Simulation summary

Hf4SiN3 (P63/mmc) by r²SCAN -> bulk modulus B 224 GPa